{"formula": "Nb10ReNi", "sg": "I4/mmm", "xc": "HSE06", "volume [Å³/atom]": 16.9}
{"formula": "Rh5Co", "sg": "P4/mmm", "xc": "PET-OMat-S (machine-learned potential)", "volume [Å³/atom]": 13.6}
{"formula": "WMoRu3Ir3", "sg": "Amm2", "xc": "LDA", "volume [Å³/atom]": 13.9}
{"formula": "ZrCoGe2Si2", "sg": "R3m", "xc": "r²SCAN+rVV10", "volume [Å³/atom]": 16.2}
{"formula": "CsRb2BiF6", "sg": "R3", "xc": "LDA", "volume [Å³/atom]": 22.0}
{"formula": "LiBaInSb2", "sg": "I-4m2", "xc": "SOGGA11", "volume [Å³/atom]": 30.6}
{"formula": "B8P3As4Sb", "sg": "Pm", "xc": "PBEsol", "volume [Å³/atom]": 13.3}
{"formula": "In2AlN3", "sg": "P-3m1", "case": "-0.8% equibiaxial strain in (0001)", "xc": "SG4", "volume [Å³/atom]": 11.0}
{"formula": "CdSnZn2Te4", "sg": "I-4", "case": "+0.75% [001] uniaxial strain", "xc": "PBEsol", "volume [Å³/atom]": 33.2}
{"formula": "C4SiGe5", "sg": "Cm", "xc": "r2SCAN", "volume [Å³/atom]": 13.5}
{"formula": "PtSSe", "sg": "P3m1", "case": "P = 2 GPa", "xc": "rVV10", "volume [Å³/atom]": 19.5}
{"formula": "ZrPtZn", "sg": "Cmcm", "xc": "LDA", "volume [Å³/atom]": 16.5}